Calculated properties

monoclinic CaZrO₃ [Cm, monoclinic] by rigid-ion Morse (force field) => VRH shear modulus G 36.55 GPa, isotropic Young's modulus in the Voigt–Reuss–Hill (VRH) scheme 98.47 GPa, Poisson's ratio νH in the Hill approximation 0.347, speed of sound (longitudinal, polycrystalline) 5.918 km/s, shear sound speed (polycrystalline) 2.864 km/s, Debye temperature (elastic) 403.8 K; vs observed: CaZrO3 (Pnma): Young's modulus = 180 GPa (ceramic)
orthorhombic MgSiO₃ [Imm2, orthorhombic], input structure: Imm2 by SevenNet-0 (machine-learned potential) => VRH shear modulus G 84.03 GPa, isotropic Young's modulus in the Voigt–Reuss–Hill (VRH) scheme 214.4 GPa, Poisson's ratio νH in the Hill approximation 0.276, speed of sound (longitudinal, polycrystalline) 8.455 km/s, shear sound speed (polycrystalline) 4.703 km/s, Debye temperature (elastic) 756.0 K; vs observed: MgSiO3 (enstatite, Pbca): Poisson's ratio = 0.22, Debye temperature = 731 K (from elastic constants, from room-temperature mean sound velocity); MgSiO3 (perovskite): shear modulus = 177 GPa (single crystal, aggregate average, Brillouin spectroscopy); MgSiO3 (perovskite, Pnma): longitudinal speed of sound = 10.94 km/s (298 K), transverse speed of sound = 6.53 km/s (298 K); MgSiO3 (phase not stated): Young's modulus = 90 GPa (ceramic)